When tetragonal Zr2Sn (space group I4/mcm, tetragonal) (spin-orbit: if heavy) is calculated with the Boltzmann equation for a metal (r2SCAN, scaled by Ziman's formula, with PBEsol's spin-orbit correction), the phonon contribution to the resistivity at 77 K from Ziman's formula with the r2SCAN functional and any spin-orbit coupling (SOC) correction is 5.25 μΩ cm.

When rhombohedral ScHfSiAs (space group R3m, rhombohedral) (spin-orbit: if heavy) is calculated with the Boltzmann equation for a metal (r2SCAN, scaled by Ziman's formula, with PBEsol's spin-orbit correction), the phonon contribution to the resistivity at 77 K from Ziman's formula with the r2SCAN functional and any spin-orbit coupling (SOC) correction is 2.13 μΩ cm.